Simulation summary

- cubic titanium technetium cobalt germanide TiTcCoGe (F-43m): r2SCAN volume 13.1 A^3/atom
- C2H7N5O4 (P21/c): r²SCAN+rVV10 me* 33.00 m0